formula & space group & system & functional & remark & result \\
\hline
amorphous indium zinc oxide with an atomic In:Zn ratio of 1:2 & - & Zn atom (bonded to 5 O; 3.29 Å from the defect) at interstitial H (charge -1; as H on metal; nearest metals Zn at 1.6 Å, In at 2.0 Å, Zn at 2.3 Å, Zn at 2.8 Å and In at 3.3 Å) & r²SCAN & such values missed their lab check; a learned potential made the glass; usually not the lowest form at this charge & ⁶⁷Zn quadrupole coupling constant (C_Q) 12.3 MHz; EFG tensor asymmetry 0.36 \\
HfO2:Ce (Pca2₁, Ce on 6.25% of cation sites) & - & (111) film, -3% biaxial strain, one Hf30Ce2O64 SQS, lowest-barrier unconstrained switching path found, 32 f.u. & r2SCAN+rVV10 & the saddle is unconfirmed & volume per cation at the transition state 33.14 Å3; calculated bandgap (at the transition state) 2.4 eV \\
m-hafnium oxide & - & Mn dopant on a Hf site, charge -1, spin 2, about C1 symmetry, nucleus: O with 3 Hf at 2.06 to 2.11 Å, 2.72 Å from the atom with the most spin & HSE06 & - & ¹⁷O Fermi contact term -2.16 MHz; uniaxial hyperfine constant b of the oxygen-17 nucleus (A∥ = a + 2b) -1.02 MHz; CQ(¹⁷O) 2.05 MHz; asymmetry parameter of the electric-field-gradient (EFG) tensor 0.31; spin density integrated over the atom's Voronoi cell 0.015 electrons; PAW-sphere s spin population of the atom 0.001 electrons \\
rutile-type TiO2–SnO2 superlattice with (110) interfaces & - & repeat unit of 1 then 1 cation planes, zero applied stress, Pm symmetry, ideal rutile parent-cell axes, a ≤ b & LDA & not checked against measurements; undoped rutile TiO2 comes out much too soft & mean Ti polar displacement ⟨ua⟩ 0.125 Å; average polar shift of Ti in the b direction 0.125 Å; average c-axis polar displacement of titanium atoms 0.043 Å \\
a-Ta2O5 slab with 4.7 surface OH per nm² & - & reaction O-H* + RuCp2 → O-Ru(C5H5)* + CpH (RuCp2 = bis(cyclopentadienyl)ruthenium), surface cell area 1.27 nm² & ωB97M-V//r2SCAN+rVV10 & not checked against measurements; one patch of a glass that a learned potential made; the slab has a lower form & reaction energy to the adsorbed products, relative to the separated reactants -0.02 eV; overall energy change of reaction from isolated reactants to isolated products 1.29 eV; desorption energy of the gaseous by-product 1.32 eV \\
amorphous Ga2O3 & - & O atom (bonded to 3 Ga; 2.54 Å from the defect) at interstitial H (charge +1; as a hydroxyl; nearest metals Ga at 2.4 Å, Ga at 2.5 Å, Ga at 2.6 Å, Ga at 2.6 Å and Ga at 2.7 Å) & r²SCAN & not checked against measurements; a learned potential made the glass; without the cell's charged background, about 0.2 eV higher per unit of positive charge; with the core hole its sign may differ & initial-state oxygen 1s core-electron binding energy minus its mean value in the film without defects 0.00 eV; initial-state O 1s core-level binding energy shift relative to the same atom in the defect-free structure 0.07 eV \\
Si (silicon) & Fd-3m & under equibiaxial tensile strain in the (110) plane, relaxed along the normal & r²SCAN & - & E_strain at 12% biaxial strain 326.8 meV per atom; E_strain at 14% biaxial strain 424.5 meV per atom; E_strain at 16% biaxial strain 527.7 meV per atom; E_strain at 18% biaxial strain 634.1 meV per atom; E_strain at 20% biaxial strain 741.5 meV per atom; E_strain at 22% biaxial strain 848.1 meV per atom \\
single Ag atom on freestanding 1T-HfSe2 monolayer with two Se vacancies at nearest sites on opposite faces & - & - & RPBE on r2SCAN+rVV10 geometries & the same calculation in r2SCAN+rVV10 missed its lab check; the empty opening is metastable & adsorption energy at the most stable site, relative to the isolated atom (positive = bound) 2.27 eV; energy of the transition state for crossing the sheet, with the free atom as zero -1.02 eV; energy change from an adatom on the pristine sheet to the most stable site -1.53 eV; energy change from an adatom on the pristine sheet to the transition state for crossing the sheet -0.28 eV \\
free-standing hexagonal BN monolayer with one B atom replaced by Na & - & - & r2SCAN+rVV10 & - & most stable charge state for EF at midgap 0.00 e \\
Al3Ni5 & Cmmm & Ni-rich by 0.2 at.%, lattice parameter a smaller than b & RPBE + dilute-defect thermodynamics & the same calculation in r2SCAN missed its lab check on diffusion in compounds; a lower path may exist & apparent activation energy for a-axis diffusion by the Al vacancy mechanism at 300 °C, vacancy formation plus migration 3.25 eV; effective activation energy for diffusion along a via the Al antisite-vacancy pair at 300 °C (formation + migration) 3.85 eV; effective activation energy for divacancy-mediated diffusion along the a axis at 300 °C (formation + migration) 3.48 eV; effective activation energy for Al interstitial-mediated diffusion along the a axis at 300 °C (formation + migration) 4.75 eV \\
amorphous In-Ga-Zn oxide (In:Ga:Zn = 1:1:2) & - & O atom (neighbours Zn at 1.97 Å (which has 3 O), Zn at 2.03 Å (4 O), In at 2.17 Å (5 O), In at 2.43 Å (4 O); 3.01 Å from the defect) at an O vacancy (charge +1; the missing O was bonded to 1 In and 2 Zn; nearest metals Zn at 1.9 Å, In at 2.0 Å, Zn at 2.4 Å, Zn at 2.8 Å and In at 3.4 Å) & LAK on r2SCAN geometries & a learned potential made the glass; this form is never the stable one in HSE06 & integrated s spin density within the atom's PAW sphere 0.008 electrons; atomic p spin population (PAW sphere) 0.066 electrons \\
2H-tungsten diselenide & - & Ba dopant on a W site & G0W0 from r2SCAN + r2SCAN+rVV10 relaxation energies & not converged with the cell's size; not checked against measurements & (0/-1) thermodynamic transition level above the valence band edge 0.39 eV; (-1/-2) thermodynamic transition level above the valence band edge 1.03 eV \\
zinc-blende boron arsenide & - & S dopant on an As site & r2SCAN with HSE06 band edges & this method missed its lab check on levels & ZPL for capture of a valence-band hole (initial charge state 0) 1.62 eV; Franck–Condon relaxation energy on hole trapping by the 0 charge state 0.49 eV; mean energy of the phonons coupled to hole capture by a centre of charge 0 46 meV; Huang–Rhys factor (lower bound) for hole capture in the 0 charge state 10.7; classical barrier height Eb for nonradiative h⁺ capture at q = 0 0.65 eV; 300 K emission peak width (FWHM) for capture of a VBM hole by the 0 charge state 0.42 eV \\
Ga8Ir3Lu3 & Immm & relaxed using the r2SCAN functional, a the shortest axis and c the longest & LAK & - & G/A (ballistic) across (111) 0.399 ×10¹⁵ S/m² \\
EtOH adsorbed on β-Si3N4(0001) with 6.0 F and 6.0 NH per nm² & - & coverage 0.67 per nm², intact & RPA+rSE@PBEsol//r2SCAN+rVV10 & not checked against measurements & electronic adsorption energy ΔE_ads, exothermic negative -0.55 eV \\
clean tungsten (110) surface & - & SiH3(NSi2H6) adsorbed on a full inhibitor layer of (dimethylamino)trimethylsilane (bound by SiMe3(NMe2) → SiC5H14N* + ½ H2; 2.0 per nm²), less one molecule per cell,, surface cell area 1.48 nm² & transition-state theory on r2SCAN+rVV10 & not checked against measurements; with estimated vibrations & Arrhenius Ea for molecular desorption at 250 °C 6.97 eV; base-10 logarithm of the Arrhenius A factor for non-dissociative desorption in s⁻¹ at 250 °C 21.6; common logarithm of k_des in s⁻¹ for the molecularly adsorbed species leaving intact at 150 °C -61.5; common logarithm of k_des in s⁻¹ for the molecularly adsorbed species leaving intact at 250 °C -45.6; common logarithm of k_des in s⁻¹ for the molecularly adsorbed species leaving intact at 350 °C -34.9 \\
Ca-doped m-ZrO2 (P21/c), 3.12 cat% Ca, with 1.56% compensating O vacancies & - & in-plane lattice fixed to the polar phase's (111) plane at +2% biaxial strain, most stable orientation of this phase, one Zr31CaO63 special quasirandom structure & r2SCAN+rVV10 & - & effective coordination number of Ca 5.9; mean bond length at Ca sites 2.282 Å; effective coordination number of Zr 6.6; mean bond length at Zr sites 2.138 Å; effective coordination number of O 3.4; mean bond length at O sites 2.137 Å \\
ordered Ga0.125Al0.875N & Cm & C dopant on a Ga site, ordered phase of the alloy & DD-RSH-CAM & a charge may not be stable; this method missed its lab check on levels & 300 K emission peak width (FWHM) for capture of a VBM hole by the 0 charge state 0.83 eV \\
lone tungsten adatom on suspended monolayer 1H-WSe2 with one oxygen dopant replacing an Se atom of the upper face & - & - & RPBE on r2SCAN+rVV10 geometries & the same calculation in r2SCAN+rVV10 missed its lab check; a lower state that displaces an atom of the sheet isn't counted & adsorption energy at the most stable site, relative to the isolated atom (positive = bound) 2.59 eV; energy change from an adatom on the pristine sheet to the most stable site -2.00 eV \\
rutile SnO2 & P42/mnm & Nb on Sn's site next to Zn on Sn's site, charge -1, atom: Nb with 6 O at 1.87 to 2.11 Å, part of the defect & HSE06 ΔSCF on r2SCAN geometries & such values missed their lab check, which had only other elements & Nb 3d binding energy minus that of niobium substituting for tin in charge state +1 -1.26 eV \\
O-site N in amorphous In-Ga mixed oxide ([In]:[Ga] = 1:2) & - & charge -1, as a nitride ion, with N bonded to Ga at 1.89 Å, Ga at 1.90 Å, Ga at 1.91 Å, In at 2.23 Å & r²SCAN & a learned potential made the glass & wavenumber of the highest harmonic normal mode of the defect in a frozen host 676 cm^-1; Bader charge on that N atom -1.62 e \\
the asymmetric 30° grain boundary (-1 -5 7)/(1 -7 5) in C54 TiSi2 & - & with a the shortest axis and c the longest & r2SCAN + Landauer transport & this method missed its lab check on pure metals' clean boundaries & area-normalized resistance 2.03 fΩ m²; average probability that an electron coming from the (-1 -5 7) grain is reflected 55.3 %; average probability that an electron coming from the (1 -7 5) grain is reflected 55.5 %; Landauer conductance per unit area 0.2721 ×10¹⁵ S/m² \\
amorphous InGaZnO4 of low density (5.53 g/cm³) & - & O atom (bonded to 1 In, 1 Ga and 2 Zn; 3.82 Å from the defect) at interstitial H (charge -1; as H on metal; nearest metals Zn at 1.7 Å, Zn at 1.9 Å, Zn at 2.1 Å, Ga at 2.7 Å and Zn at 2.7 Å) & LAK on r2SCAN geometries & such values missed their lab check; a learned potential made the glass; usually not the lowest form at this charge & C_Q(¹⁷O) -2.07 MHz \\
wurtzite AlN alloyed with Si at 4.17% of the metal sites and C at 4.17% of the non-metal sites & - & cell and ions relaxed to zero stress, single Al46Si2C2N46 SQS cell & HSE06 & this method missed its lab check & calculated bandgap (counting any defect levels) 5.1 eV \\
hydroxylated wurtzite ZnO(0001), with 5.6 bridging OH per nm² & - & Cl atom (in AlCl2; bonded to Al, and to Zn of the surface) of the adsorbed product of the step O-H* + AlCl3 → O-AlCl2* + HCl, coverage 0.92 per nm² & r2SCAN+rVV10 & the slab has an unscreened polarization field; the product may have lower forms & bond length d(Cl-Al) 2.28 Å; interatomic distance of the Cl-Zn bond (adsorbate to substrate) 2.47 Å; height above the topmost non-hydrogen atom of the adsorbate-free surface 1.0 Å \\
gaseous SOF & - & name: fluorooxosulfur & CCSD(T)//ωB97X-D3(BJ) & not checked against measurements & vertical IE 9.92 eV; AIE 9.72 eV; VEA 0.99 eV; vertical photodetachment energy of the anion 1.62 eV \\
gaseous Sn(dmamp)2 & - & name: bis(1-dimethylamino-2-methyl-2-propoxo)tin & r2SCAN-D4//ωB97X-D3(BJ) & not checked against measurements & vertical IE 6.76 eV; AIE 6.49 eV \\
CoH(PF3)3 on Si-terminated CoSi2(111) & - & - & optB88-vdW//rev-vdW-DF2 & the same calculation in rev-vdW-DF2 missed its lab check & E_form using solid Co and HF, PH3 and H2 gases as references -7.47 eV \\
surface reaction Al(N(CH3)2)F2(ads) → AlF2(ads) + N(CH3)2(ads) on Al-terminated γ-TiAl(110) & - & - & RPBE//rev-vdW-DF2 & - & forward barrier Ea,fwd, referenced to the adsorbed reactant 0.94 eV; Ea,app (from the gas-phase reactant) -0.67 eV \\
single gas-phase pair of neutral Kr and Cd atoms & - & most stable electronic state found, E = 0 for the dissociated atoms & scalar-relativistic LDA & not checked against measurements & interaction potential at an internuclear distance of 0.7 Å 858.3 eV; interaction potential at an internuclear distance of 0.8 Å 526.2 eV; interaction potential at an internuclear distance of 0.9 Å 322.1 eV; interaction potential at an internuclear distance of 1 Å 200.9 eV; interaction potential at an internuclear distance of 1.1 Å 128.9 eV; interaction potential at an internuclear distance of 1.2 Å 84.96 eV \\
alpha-AlF3 & R-3c & interstitial N & HSE06 & - & nearest-neighbour N–F distance, charge state +1 1.39 Å; nearest-neighbour N–F distance, charge state 0 1.35 Å; nearest-neighbour N–F distance, charge state -1 1.46 Å \\
gas-phase reaction Rh(MeCp)(chd) → Rh(cyclo[CH2CHCHCHCHCH])(MeCp) + H & - & chd: 1,3-cyclohexadiene & optB88-vdW//PBE0-D3(BJ) & not checked against measurements & enthalpy of reaction at 298 K 332.7 kJ/mol \\